Computed values

* Mo (Im-3m), step edge parallel to [010] between (100) terraces, stepped (501) face without reconstruction, monolayer steps, 7.8 Å terrace width, 11-coordinate Mo atom counting bonds up to 3.25 Å: PBEsol atomic shift from the bulk-truncated position perpendicular to the vicinal plane (positive toward the vacuum) 0.01 angstrom, average bond length change relative to bulk -1.1 %, εd − EF (occupied states only) -2.46 eV
* RuAl (Pm-3m), ledge along [011] on the (100) surface terminated by the Al layer, unreconstructed, one layer high, from the vicinal (6 -1 1) surface with terraces 12.6 Å wide, lowest-energy edge termination in PBEsol at midway chemical potentials, whose least coordinated atom is Al with 6 neighbours, stoichiometric, mean over the Ru atoms with 13 neighbours within 3.09 Å: PBEsol atomic shift from the bulk-truncated position perpendicular to the vicinal plane (positive toward the vacuum) 0.05 angstrom, average bond length change relative to bulk -0.5 %, εd − EF (occupied states only) -2.32 eV
* Al (Fm-3m), close-packed step with a triangular microfacet (type B) between (111) terraces, stepped (775) face without reconstruction, monolayer steps, 15.6 Å terrace width, 11-coordinate Al atom counting bonds up to 3.41 Å: PBEsol atomic shift from the bulk-truncated position perpendicular to the vicinal plane (positive toward the vacuum) 0.12 angstrom, average bond length change relative to bulk 0.8 %
* WSi2, step edge parallel to [1-10] between (110) terraces, C11b structure, unreconstructed, one layer high, from the vicinal (3 3 -2) surface with terraces 11.7 Å wide, third lowest-energy edge termination in PBEsol at midway chemical potentials, whose least coordinated atom is W with 5 neighbours, with 1 fewer Si atom per period than the crystal and its terraces would have, mean over the Si atoms with 8 neighbours within 3.13 Å: PBEsol atomic shift from the bulk-truncated position perpendicular to the vicinal plane (positive toward the vacuum) 0.03 angstrom, average bond length change relative to bulk 0.3 %
* Ru (P63/mmc), open [1-100] step on the (0001) surface, unreconstructed monolayer-high steps modeled by a (1 1 -2 14) vicinal slab with 9.4 Å terraces, mean value for the two steps that alternate, site-averaged over Ru having 8 neighbors within a radius of 3.15 Å: PBEsol atomic shift from the bulk-truncated position perpendicular to the vicinal plane (positive toward the vacuum) -0.12 angstrom, average bond length change relative to bulk -2.0 %, εd − EF (occupied states only) -2.71 eV
* CoSi2, {100}-microfaceted close-packed step (A step) on the (111) surface, fluorite structure, unreconstructed, terrace ending in a whole Si-Co-Si layer, one layer high, from the vicinal (113) surface with terraces 5.4 Å wide, second lowest-energy edge termination in PBEsol at midway chemical potentials, whose least coordinated atom is Si with 5 neighbours, stoichiometric, for the Si atom with 8 neighbours within 2.76 Å: PBEsol atomic shift from the bulk-truncated position perpendicular to the vicinal plane (positive toward the vacuum) 0.05 angstrom, average bond length change relative to bulk 0.5 %
* Rh (Fm-3m), kink on the close-packed B-type step (triangular microfacet) on the (111) surface, 6-fold coordinated Rh site (neighbors within 3.20 Å) on vicinal (9 11 5) with 7.7 Å wide terraces and a kink–kink distance of 6.7 Å, no reconstruction: PBEsol atomic shift from the bulk-truncated position perpendicular to the vicinal plane (positive toward the vacuum) -0.15 angstrom, average bond length change relative to bulk -2.7 %, εd − EF (occupied states only) -2.20 eV
* Al2O3 (10-11) surface (R-3c), corundum structure, 15.7 Å thick slab, O-terminated on both sides, relaxed (1×1) surface cell, cleaved between atomic planes 0.44 Å apart, Al atom 1.14 Å below the topmost atom: r2SCAN vertical shift from the bulk lattice site (positive towards the vacuum) 0.15 angstrom, lateral atomic relaxation from the bulk-truncated position 0.44 angstrom, q_Bader 2.48 e, shortest aluminum-oxygen distance 1.728 angstrom
* NiAl (Pm-3m), ledge along [010] on the (100) surface terminated by the Al layer, single-height step on vicinal (201) with 5.7 Å wide terraces, no reconstruction, PBEsol lowest-energy edge at midpoint chemical potentials, minimum coordination number 8 at Al, Al-deficient by 0.5 atoms per repeat unit with respect to the bulk and terraces, at the Al site with coordination number 8 within 2.98 Å: PBEsol atomic shift from the bulk-truncated position perpendicular to the vicinal plane (positive toward the vacuum) -0.06 angstrom, average bond length change relative to bulk -1.3 %
* Si (Fd-3m), (311) surface, 18.0 Å slab, relaxed in the 1×1 cell, cut between atomic planes 0.41 Å apart, for the Si atom 2.49 Å below the outermost atom: r2SCAN vertical shift from the bulk lattice site (positive towards the vacuum) 0.01 angstrom, lateral atomic relaxation from the bulk-truncated position 0.00 angstrom, q_Bader -0.01 e, minimum Si-Si distance 2.366 angstrom
* LiF (Fm-3m), (100) surface, 16.0 Å slab, relaxed in the 1×1 cell, cut between atomic planes 1.99 Å apart, with Li and F outermost on both sides, for the outermost F atom: r2SCAN vertical shift from the bulk lattice site (positive towards the vacuum) 0.03 angstrom, lateral atomic relaxation from the bulk-truncated position 0.00 angstrom, q_Bader -0.91 e, shortest fluorine-lithium distance 1.996 angstrom
* SrTiO3 (Pm-3m), (100) surface, cubic perovskite structure, 15.6 Å slab, relaxed in the 1×1 cell, cut between atomic planes 1.95 Å apart, with Sr and O outermost on one side and Ti and O on the other, on the side cut with Sr and O outermost, for the Ti atom 1.90 Å below the outermost atom: r2SCAN (remark: in r2SCAN the structure is unstable, or nearly so, even before it's strained; may depend on the slab's thickness) vertical shift from the bulk lattice site (positive towards the vacuum) 0.06 angstrom, lateral atomic relaxation from the bulk-truncated position 0.00 angstrom, q_Bader 2.31 e, shortest titanium-oxygen distance 1.895 angstrom
* NiSi2, close-packed step with a triangular microfacet (type B) between (111) terraces, fluorite structure, unreconstructed, terrace ending in a whole Si-Ni-Si layer, one layer high, from the vicinal (331) surface with terraces 7.7 Å wide, second lowest-energy edge termination in PBEsol at midway chemical potentials, whose least coordinated atom is Ni with 4 neighbours, with 1 fewer Si atom per period than the crystal and its terraces would have, for the Si atom with 8 neighbours within 2.80 Å: PBEsol atomic shift from the bulk-truncated position perpendicular to the vicinal plane (positive toward the vacuum) 0.13 angstrom, average bond length change relative to bulk 1.5 %
* W (Im-3m), step edge parallel to [001] between (110) terraces, stepped (320) face without reconstruction, monolayer steps, 11.2 Å terrace width, mean of the 10-coordinate W atoms counting bonds up to 3.28 Å: PBEsol atomic shift from the bulk-truncated position perpendicular to the vicinal plane (positive toward the vacuum) -0.08 angstrom, average bond length change relative to bulk -1.1 %, εd − EF (occupied states only) -2.45 eV
* TiC (Fm-3m), (110) surface, 15.3 Å slab, relaxed in the 1×1 cell, cut between atomic planes 1.53 Å apart, with Ti and C outermost on both sides, for the Ti atom 1.49 Å below the outermost atom: r2SCAN vertical shift from the bulk lattice site (positive towards the vacuum) 0.03 angstrom, lateral atomic relaxation from the bulk-truncated position 0.00 angstrom, q_Bader 1.76 e, shortest titanium-carbon distance 2.134 angstrom
* Al3Sc, close-packed step with a triangular microfacet (type B) between (111) terraces, L12 structure, unreconstructed, one layer high, from the vicinal (221) surface with terraces 8.3 Å wide, second lowest-energy edge termination in PBEsol at midway chemical potentials, whose least coordinated atom is Al with 7 neighbours, with 0.33 fewer Sc atoms per period than the crystal and its terraces would have, for the Sc atom with 11 neighbours within 3.46 Å: PBEsol atomic shift from the bulk-truncated position perpendicular to the vicinal plane (positive toward the vacuum) -0.03 angstrom, average bond length change relative to bulk 0.1 %, εd − EF (occupied states only) -1.59 eV
* MoSi2, step edge parallel to [1-11] between (110) terraces, C11b structure, unreconstructed, one layer high, from the vicinal (4 3 -1) surface with terraces 13.7 Å wide, second lowest-energy edge termination in PBEsol at midway chemical potentials, whose least coordinated atom is Si with 5 neighbours, with 1 more Si atom per period than the crystal and its terraces would have, for the Si atom with 5 neighbours within 3.13 Å: PBEsol atomic shift from the bulk-truncated position perpendicular to the vicinal plane (positive toward the vacuum) 0.12 angstrom, average bond length change relative to bulk 0.6 %
* Cu (Fm-3m), step edge parallel to [010] between (100) terraces, stepped (401) face without reconstruction, monolayer steps, 7.1 Å terrace width, 11-coordinate Cu atom counting bonds up to 3.03 Å: PBEsol atomic shift from the bulk-truncated position perpendicular to the vicinal plane (positive toward the vacuum) 0.04 angstrom, average bond length change relative to bulk -0.4 %, εd − EF (occupied states only) -2.82 eV
* Ir (Fm-3m), step edge parallel to [010] between (100) terraces, stepped (501) face without reconstruction, monolayer steps, 9.6 Å terrace width, 11-coordinate Ir atom counting bonds up to 3.25 Å: PBEsol atomic shift from the bulk-truncated position perpendicular to the vicinal plane (positive toward the vacuum) 0.04 angstrom, average bond length change relative to bulk -0.8 %, εd − EF (occupied states only) -3.72 eV
* Co (P63/mmc), alternating A- and B-type close-packed steps on the (0001) surface, unreconstructed monolayer-high steps modeled by a (01-16) vicinal slab with 6.4 Å terraces, mean value for the two steps that alternate, site-averaged over Co having 9 neighbors within a radius of 2.92 Å: PBEsol atomic shift from the bulk-truncated position perpendicular to the vicinal plane (positive toward the vacuum) -0.05 angstrom, average bond length change relative to bulk -1.1 %, εd − EF (occupied states only) -2.05 eV, atomic magnetic moment 1.70 μ_B
* Au (Fm-3m), (111) surface, 16.7 Å slab, relaxed in the 1×1 cell, cut between atomic planes 2.38 Å apart, for the Au atom 2.40 Å below the outermost atom: r2SCAN vertical shift from the bulk lattice site (positive towards the vacuum) -0.02 angstrom, lateral atomic relaxation from the bulk-truncated position 0.00 angstrom, q_Bader 0.02 e, minimum Au-Au distance 2.904 angstrom
* Ag (110) surface (Fm-3m), 16.0 Å slab model cleaved across an interlayer gap of 1.45 Å, relaxed with (1×1) periodicity, Ag atom nearest the vacuum: r2SCAN vertical shift from the bulk lattice site (positive towards the vacuum) -0.11 angstrom, lateral atomic relaxation from the bulk-truncated position 0.00 angstrom, q_Bader -0.01 e, minimum Ag-Ag distance 2.818 angstrom
* Ta (Im-3m), step edge parallel to [1-10] between (110) terraces, stepped (9 9 -2) face without reconstruction, monolayer steps, 14.8 Å terrace width, 11-coordinate Ta atom counting bonds up to 3.41 Å: PBEsol atomic shift from the bulk-truncated position perpendicular to the vicinal plane (positive toward the vacuum) -0.01 angstrom, average bond length change relative to bulk -0.7 %, εd − EF (occupied states only) -1.60 eV
* MgF2 (001) surface (P42/mnm), rutile-type structure, 18.2 Å slab, relaxed in the 1×1 cell, cut between atomic planes 1.52 Å apart, with Mg and F outermost on both sides, for the outermost F atom: r2SCAN vertical shift from the bulk lattice site (positive towards the vacuum) 0.03 angstrom, lateral atomic relaxation from the bulk-truncated position 0.12 angstrom, q_Bader -0.86 e, shortest fluorine-magnesium distance 1.869 angstrom
* TiN (Fm-3m), type A step edge (close-packed, square-microfaceted) on the nitrogen-terminated (111) face, (223) vicinal, 12.0 Å terraces, step height 1 layer, no reconstruction, 2nd-lowest-energy edge termination (PBEsol, midpoint μ), min. CN = 3 at Ti, N deficit 1.3 atoms/period vs bulk + terraces, reported site: N with CN = 5 (r_cut = 2.53 Å): PBEsol atomic shift from the bulk-truncated position perpendicular to the vicinal plane (positive toward the vacuum) -0.02 angstrom, average bond length change relative to bulk -1.8 %
* SiC (P63mc), (10-11) surface, 4H polytype, 15.5 Å slab, relaxed in the 1×1 cell, cut between atomic planes 0.48 Å apart, with Si outermost on one side and C on the other, on the side cut with Si outermost, for the C atom 0.59 Å below the outermost atom: r2SCAN (remark: may depend on the slab's thickness) vertical shift from the bulk lattice site (positive towards the vacuum) -0.07 angstrom, lateral atomic relaxation from the bulk-truncated position 0.04 angstrom, q_Bader -2.52 e, shortest carbon-silicon distance 1.725 angstrom, atomic magnetic moment 0.00 μ_B
* MgO (210) surface (Fm-3m), 15.9 Å thick slab, relaxed (1×1) surface cell, cleaved between planes 0.94 Å apart, both surfaces terminated by Mg and O, Mg atom 1.04 Å below the topmost atom: r2SCAN vertical shift from the bulk lattice site (positive towards the vacuum) -0.09 angstrom, lateral atomic relaxation from the bulk-truncated position 0.03 angstrom, q_Bader 1.66 e, shortest magnesium-oxygen distance 1.983 angstrom
* TaN (100) surface (Fm-3m), slab thickness 15.4 Å, 1×1 surface unit cell, geometry optimized, interplanar distance at the cut 2.20 Å, mixed Ta/N termination on both faces, uppermost N atom: r2SCAN (remark: in r2SCAN the structure is unstable, or nearly so, even before it's strained; may depend on the slab's thickness; r2SCAN probably overstates the clean faces' magnetism) vertical shift from the bulk lattice site (positive towards the vacuum) 0.19 angstrom, lateral atomic relaxation from the bulk-truncated position 0.23 angstrom, q_Bader -1.72 e, shortest nitrogen-tantalum distance 2.216 angstrom
* FeAl (110) surface (Pm-3m), bulk cleaved between layers separated by 2.01 Å, 16.1 Å slab with Fe and Al in each outermost layer, after relaxation in the 1×1 cell, Al lying 2.40 Å inward of the outermost atom: r2SCAN (remark: a lower, probably false magnetic state was set aside) vertical shift from the bulk lattice site (positive towards the vacuum) -0.05 angstrom, lateral atomic relaxation from the bulk-truncated position 0.00 angstrom, q_Bader 1.86 e, shortest aluminum-iron distance 2.417 angstrom